DFT results

According to PBEsol, GaN: GaN with 1 Mg, 2 O and 1 H added, and 1 N removed, in charge state −2, structure 595bc6 has an energy from the start of -0.73 eV. According to PBEsol, Si: silicon with 2 O and 1 Si added, structure 73e08c has an energy from the start of -0.14 eV. At the PBEsol level, ZrO2: monoclinic ZrO2 with 2 C and 1 Y added, and 1 Zr removed, in charge state −1, structure aeeff2 shows an energy from the start of -0.38 eV. According to PBEsol, HfO2: monoclinic HfO2 with 1 O and 3 H added, in charge state −1, structure 1bb96a has an energy from the start of -2.36 eV. According to PBEsol, Ge: germanium with 1 B, 1 C and 1 H added, and 2 Ge removed, structure cabcd5 has an energy from the start of 0.42 eV. At the r2SCAN level, SiO2: α-quartz with 2 C, 1 O and 2 H added, structure 20450a shows an energy from the start of -8.42 eV.